Computed values

## Sb ad-cluster of 3 atoms on Rh(111), most stable structure that is 3D or stands on the surface
GGA-PBEsol results
shortest Sb-Sb distance within the cluster: 2.76 Å
shortest distance to a surface Rh atom: 2.56 Å
net Bader charge on the cluster: 0.74 e
net Hirshfeld spin moment on the cluster: 0.0 μB
adhesion energy against the free cluster frozen in this shape (positive if bound): 6.34 eV

## a 3-atom Sb cluster on bare NiAl(110), lowest heaped or upright form
r²SCAN+rVV10 results
shortest Sb-Sb distance within the cluster: 2.76 Å
shortest distance to a surface Ni atom: 2.57 Å
net Bader charge on the cluster: -0.54 e
net Hirshfeld spin moment on the cluster: 0.0 μB
adhesion energy against the free cluster frozen in this shape (positive if bound): 5.51 eV